First-principles data

| Formula | System | Theory | Remark | Free energy of adsorption with harmonic vibrational contributions at 200 °C and 10 Pa [eV] | Free energy of adsorption with harmonic vibrational contributions at 300 °C and 10 Pa [eV] | Free energy of adsorption with harmonic vibrational contributions at 400 °C and 10 Pa [eV] |
|---|---|---|---|---|---|---|
| NO adsorbed on δ-Ni₂Si(100) (b < a < c setting) with Ni termination | - | RPBE//rev-vdW-DF2 | the same calculation in rev-vdW-DF2 missed its lab check on binding energies | -0.61 | -0.38 | -0.15 |
| surface-bound AlBr₂Cl on aluminum-terminated Al₃Ta(110) | - | optB88-vdW//rev-vdW-DF2 | the same calculation in rev-vdW-DF2 missed its lab check on binding energies | -1.03 | -0.76 | -0.50 |
| adsorbed Cl atom on Mo(321) | - | r²SCAN+rVV10//rev-vdW-DF2 | the same calculation in rev-vdW-DF2 missed its lab check on binding energies | -3.90 | -3.69 | -3.49 |
| surface-bound SiBr₃Cl on silicon-terminated Mo₃Si(110) | - | optB88-vdW//rev-vdW-DF2 | the same calculation in rev-vdW-DF2 missed its lab check on binding energies | 0.60 | 0.85 | 1.11 |
| CH₄ adsorbate on γ-phase TiAl(110) with Al termination | - | rev-vdW-DF2 | this method missed its lab check on binding energies | 0.68 | 0.83 | 0.98 |
| SiCl3CH3 adsorbed on Si-terminated ZrSi2(021) (axes c < a < b) | - | rev-vdW-DF2 | this method missed its lab check on binding energies | 0.80 | 1.04 | 1.27 |
| Cu(P(CH3)3)(acac) adsorbed on Cu(111) | acac: acetylacetonate | r²SCAN+rVV10//rev-vdW-DF2 | the same calculation in rev-vdW-DF2 missed its lab check on binding energies | -0.93 | -0.64 | -0.36 |
| N₂ on Si-terminated tetragonal WSi₂(112) | - | rev-vdW-DF2 | this method missed its lab check on binding energies | 0.74 | 0.91 | 1.08 |
| surface-bound SiFI₃ on silicon-terminated NbSi₂(10-12) | - | rev-vdW-DF2 | this method missed its lab check on binding energies | 0.59 | 0.85 | 1.12 |
| cod adsorbed on Rh(211) | cod: 1,5-cyclooctadiene | r²SCAN+rVV10//rev-vdW-DF2 | the same calculation in rev-vdW-DF2 missed its lab check on binding energies; the slab's lower magnetic state isn't used | -1.79 | -1.51 | -1.22 |
| adsorbed HN(CH₃)₂ on the Si termination of C49-TiSi₂(021) (indexed with a < c < b) | - | optB88-vdW//rev-vdW-DF2 | the same calculation in rev-vdW-DF2 missed its lab check on binding energies | 0.15 | 0.41 | 0.65 |
| AlClF₂* on Al/Rh-terminated RhAl(110) | - | optB88-vdW//rev-vdW-DF2 | the same calculation in rev-vdW-DF2 missed its lab check on binding energies; some starts fell apart, so it may be short-lived | -0.74 | -0.48 | -0.22 |
| Al/Sc-terminated Al₃Sc(111) with adsorbed cyclo-CH₂CH₂CH₂CHCH | - | rev-vdW-DF2 | this method missed its lab check on binding energies | 0.48 | 0.76 | 1.03 |
| HiPr-amd adsorbed on Ni/Si-terminated NiSi(111) | HiPr-amd: N,N'-diisopropylacetamidine | optB88-vdW//rev-vdW-DF2 | the same calculation in rev-vdW-DF2 missed its lab check on binding energies | -0.76 | -0.42 | -0.08 |
| SiCl2 adsorbed on Ir(111) | - | rev-vdW-DF2 | this method missed its lab check on binding energies | -2.19 | -1.93 | -1.67 |
| surface-bound AlI₃ on aluminum-terminated Al₃Ti(110) | - | rev-vdW-DF2 | this method missed its lab check on binding energies; some starts fell apart, so it may be short-lived | -1.10 | -0.84 | -0.58 |
| cyclo[C(CH₂CH₃)CH₂CH₂CH₂CH] on Ru/Si-terminated CsCl-type RuSi(110) | - | optB88-vdW//rev-vdW-DF2 | the same calculation in rev-vdW-DF2 missed its lab check on binding energies | 0.46 | 0.75 | 1.03 |
| MoOI₂/MoSi₂(10-11) (hexagonal phase, Si termination) | - | optB88-vdW//rev-vdW-DF2 | the same calculation in rev-vdW-DF2 missed its lab check on binding energies | -3.14 | -2.82 | -2.52 |
| Ni(tmeda)Cl2 adsorbed on Ni(111) | tmeda: tetramethylethylenediamine | optB88-vdW//rev-vdW-DF2 | the same calculation in rev-vdW-DF2 missed its lab check on binding energies; some starts fell apart, so it may be short-lived | -1.08 | -0.83 | -0.57 |
| AlH2(iPr-amd) adsorbed on Al-terminated θ-CuAl2(001) | iPr-amd: N,N'-diisopropylacetamidinate | optB88-vdW//rev-vdW-DF2 | the same calculation in rev-vdW-DF2 missed its lab check on binding energies | -0.20 | 0.16 | 0.52 |
| SiH₂F₂ on the (110) surface of tungsten | - | r²SCAN+rVV10//rev-vdW-DF2 | the same calculation in rev-vdW-DF2 missed its lab check on binding energies | -1.49 | -1.23 | -0.98 |
| AlH2Cp adsorbed on Al/Ir-terminated IrAl(110) | - | r²SCAN+rVV10//rev-vdW-DF2 | the same calculation in rev-vdW-DF2 missed its lab check on binding energies; a bond is so stretched that an adsorbate may be little more than its pieces | -3.20 | -2.89 | -2.58 |
| HN(CH3)2 adsorbed on Al/Co-terminated CoAl(110) | - | rev-vdW-DF2 | this method missed its lab check on binding energies | 0.24 | 0.50 | 0.76 |
| Al(C2H5)2(acac) adsorbed on Al-terminated RuAl(100) | acac: acetylacetonate | rev-vdW-DF2 | this method missed its lab check on binding energies | -1.11 | -0.76 | -0.42 |